ωB97X-D3(BJ) gives gaseous GaCl(OH)2⁻ (doublet, anion of: chlorodihydroxogallium) a zero-point energy of 0.732 eV, a lowest harmonic wavenumber of 123 cm-1 and a highest harmonic wavenumber of 3886 cm-1. RPA@PBEsol//r2SCAN+rVV10 gives HF adsorbed on amorphous HfO2 with 6.7 OH per nm² (coverage 0.84 per nm², intact) (remark: not checked against measurements; partly dissociated, with a bond stretched by over 18%; one small patch, and a learned potential made the glass; at best metastable, as a reacted form is lower in r2SCAN+rVV10) an adsorption energy (negative if bound) of -0.72 eV. r2SCAN+rVV10 predicts that P42/nmc ZrO2 containing 3.12 cation% Sn and non-compensating O vacancies on 3.12% of the O sublattice (0 GPa, Zr31SnO62 quasirandom supercell, single configuration) (remark: not checked against measurements) has a Hill bulk modulus of 185 GPa and a Hill shear modulus of 62 GPa. B3LYP-D4/C-PCM predicts that the first reaction intermediate formed when HF breaks the Si-O bond of SiF3-OSi(OH)3 (a model cluster for SiO2) in water (3 further explicit waters, etchant at 1 mol/L, associative path; at this point: adduct) has a Si-O distance (bond to the leaving group) of 1.649 Å. ωB97X-D3(BJ) predicts that gaseous nBuSH⁺ (doublet, cation of: 1-butanethiol) has a highest Hirshfeld spin population on one CH2 group of 0.08 and a Hirshfeld spin population on the SH group of 0.72. r2SCAN+rVV10//rev-vdW-DF2 predicts that splitting of CCHCO* into co-products CHC* and CO* on the (0001) face of ruthenium (remark: the same calculation in rev-vdW-DF2 missed its lab check) has an activation barrier from the adsorbed reactant of 0.91 eV. RPBE//rev-vdW-DF2 predicts that Si2H6 on the (110) surface of molybdenum precovered with 4.5 N(CH3)2 species per nm² (in-plane cell area 1.12 nm²) (remark: the same calculation in rev-vdW-DF2 missed its lab check on clean surfaces; it may split as it lands) has an adsorption energy (negative if bound) of 0.23 eV. PBE0-D3(BJ)/SMD//B3LYP-D4 predicts that the aqueous-phase reaction in which peroxyacetic acid oxidizes the Ge-Ge bond of the germanium model cluster GeH(GeH3)F-GeH3 (3 extra explicit H2O, [etchant] = 1 M, multistep oxidation pathway) (remark: this method missed its lab check) has a Gibbs energy of the reactant complex relative to the separated reactants (25 °C) of 24.0 kJ/mol, a Gibbs energy of the intermediate relative to the separated reactants (adduct, 25 °C) of 57.7 kJ/mol, a Gibbs energy of the second transition state relative to the separated reactants (Ge-O forms, Ge-Ge breaks and O-O breaks, 25 °C) of 105.7 kJ/mol and a Gibbs energy of the product complex relative to the separated reactants (25 °C) of -337.2 kJ/mol. RPBE + dilute-defect thermodynamics with r2SCAN vibrations predicts that interstitial Al (Al_i) in cubic scandium trialuminide (Al3Sc) (Pm-3m) ((Al-Al)_Al dumbbell interstitial, ~⟨100⟩ orientation) (remark: not checked against measurements) has a log10 of the equilibrium concentration per lattice site at 400 °C (stoichiometric crystal) of -17.9, a log10 of the equilibrium concentration per lattice site at 400 °C (0.2 at.% excess Al) of -16.0 and a log10 of the equilibrium concentration per lattice site at 400 °C (0.2 at.% excess Sc) of -19.7. r2SCAN-D4//PBE0-D3(BJ) gives the gas-phase reaction [AlMe2(SMe)]2 → 2 AlMe2(SMe) (remark: not checked against measurements) a dissociation enthalpy at 298 K of 182.6 kJ/mol. transition-state theory with Eckart tunneling on ωB97M-V//ωB97X-D3(BJ) gives the gas-phase reaction Al(CH3)3 + cyclo[NHSiH2NHSiH2] → Al(NHSiH2NHSiH2CH3)(CH3)2 (second reactant: a molecular model of a silazane ring of two Si; surface modeled: silicon nitride) (remark: not checked against measurements; a structure keeps a stray imaginary mode; overstated, as the saddle lies below the reactants) a log10 of the reaction probability per collision (100 °C, high-pressure limit) of -2.8, a log10 of the reaction probability per collision (200 °C, high-pressure limit) of -3.5, a log10 of the reaction probability per collision (300 °C, high-pressure limit) of -3.9 and a log10 of the reaction probability per collision (400 °C, high-pressure limit) of -4.2. B2GP-PLYP-D3(BJ)//ωB97X-D3(BJ) predicts that the electron-induced dipolar dissociation of gaseous PF2Br into F⁻ and PFBr⁺ (remark: not checked against measurements) has a thermochemical threshold energy at 0 K of 10.40 eV. a collision-limit estimate on CCSD(T)//PBE0-D3(BJ) gives the gas-phase reaction Sc(vinyl)Cl2 → ScCl2 + vinyl (remark: not checked against measurements) a log10 of an upper bound on the high-pressure rate constant in s⁻¹ (200 °C) of -20.2, a log10 of an upper bound on the high-pressure rate constant in s⁻¹ (300 °C) of -13.5 and a log10 of an upper bound on the high-pressure rate constant in s⁻¹ (400 °C) of -8.7. HSE06-D3(BJ)//r2SCAN+rVV10 predicts that a neutral Si atom on Ge's site in Cl-terminated Ge(001)-(2×1) (A = 1.28 nm² per surface cell) (remark: r2SCAN+rVV10 missed its lab check) has a segregation energy from the ninth atomic layer to the sixth atomic layer (negative if favourable) of 0.00 eV. HSE06 on r2SCAN geometries gives the growth-type intrinsic stacking fault (I1) on (0001) in hexagonal cadmium selenide (CdSe) (P6_3mc) (remark: not checked against measurements) a fault energy of 0.3 mJ/m². HSE06 on r2SCAN geometries predicts that an O atom (bonded to 3 In at 2.10 to 2.20 Å) in amorphous In-Ga-Zn-O (In:Ga:Zn = 10:1:1) (undefected host, quenched structure no. 4) (remark: such values missed their lab check; a learned potential made the glass) has a quadrupole coupling C_Q of ¹⁷O of 5.50 MHz. DFT-r2SCAN predicts that the N-terminated rock-salt TiN(111) / CsCl-type RuAl(110) junction (lower crystal first, 10:6 ratio of surface cells, max. strain 1.2%, 19° between close-packed directions of adjacent crystals) (remark: an idealized interface) has an interlayer spacing (between the lower TiN and the upper RuAl) of 1.66 Å, a shortest N-Al distance (between the lower TiN and the upper RuAl) of 1.90 Å, a shortest N-Ru distance (between the lower TiN and the upper RuAl) of 1.92 Å, a shortest Ti-Al distance (between the lower TiN and the upper RuAl) of 2.89 Å and a shortest Ti-Ru distance (between the lower TiN and the upper RuAl) of 2.64 Å. transition-state theory on ωB97M-V//PBE0-D3(BJ) gives the gas-phase reaction ZrCl3(OtBu) → ZrCl3(OH) + Me2C=CH2 (remark: not checked against measurements) a log10 of the high-pressure rate constant in s⁻¹ (200 °C) of -7.7, a log10 of the high-pressure rate constant in s⁻¹ (300 °C) of -3.9 and a log10 of the high-pressure rate constant in s⁻¹ (400 °C) of -1.2. ωB97X-D3(BJ) gives the NbI5 + N2H4 → Nb(NH2NH)I4 + HI protolysis transition state in the gas phase (spin multiplicity 1, reaction step 2/2) a magnitude of the imaginary frequency of 236 cm-1 and a total Hirshfeld charge on the first reactant's atoms of -0.17 e. rev-vdW-DF2 predicts that SiH3N(CH3)2 adsorbed on Co/Si-terminated CoSi(100) precovered with 1.3 iPr-amd per nm² (1.56 nm² cell, iPr-amd: N,N'-diisopropylacetamidinate) (remark: this method missed its lab check on clean surfaces; it may split as it lands; an adsorbed state may be short-lived; the clean surface's cell may differ in width) has a change in adsorption energy from the clean surface (positive if weaker) of 0.84 eV. DFT-HSE06 predicts that a Si–vacancy defect pair (Si_N–Va_N) in beta-silicon nitride (3-fold Si-coordinated N site (mean distance 1.74 Å) and 3-fold Si-coordinated N site (mean distance 1.74 Å), total magnetic moment 1 μB for q = -1 and 0 μB for q = -2) (remark: one charge is never the lowest (negative U); such values missed their lab check) has an emission width at 0 K (electron capture at charge -1) of 0.49 eV and an emission width at 0 K (hole capture at charge -2) of 0.52 eV. ωB97M-V/C-PCM//B3LYP-D4 gives the aqueous oxidation of the Si-Ge bond of Si(GeH3)(OH)2-GeH3 (a cluster model of SiGe) by H2SO5 (3 further explicit waters, etchant at 1 mol/L, its parts already together, one-step oxidation) (remark: this method missed its lab check; a structure keeps a stray imaginary mode; ωB97M-V's barriers for Ge and SiGe are far above those from measured etch rates) a Gibbs energy barrier at 25 °C (largest rise from the reactants or any minimum reached first) of 106.8 kJ/mol and a log10 of the Eyring rate per bond in s⁻¹ (25 °C, 1 mol/L of preassociated etchant) of -5.9. scalar-relativistic Hartree-Fock predicts that a single gas-phase pair of neutral Na and Sr atoms (lowest-lying state found, unrestricted orbitals) (remark: unlike r2SCAN's) has a net number of unpaired spins (0.6 Å apart) of 3 and a net number of unpaired spins (0.9 Å apart) of 3. DFT-r2SCAN predicts that an O atom (bonded to 4 Ga; 3.22 Å from the defect) at an O vacancy (charge 0; the missing O was bonded to 3 Ga; nearest metals Ga at 1.6 Å, Ga at 1.6 Å, Ga at 1.9 Å, Ga at 3.4 Å and Ga at 3.5 Å) in amorphous Ga2O3 (remark: not checked against measurements; a learned potential made the glass; with the core hole its sign may differ) has an initial-state O 1s binding-energy shift (relative to its element's mean in the defect-free film) of 0.37 eV and an initial-state O 1s binding-energy shift (relative to the same atom without the defect) of -0.09 eV.